DFT results

Compound  Symmetry  Theory  Formation enthalpy [eV/atom]  measured
WO3  Cmcm  r2SCAN+rVV10  -2.23  WO3 (P21/c): formation enthalpy -200.84 kcal/mol (298 K)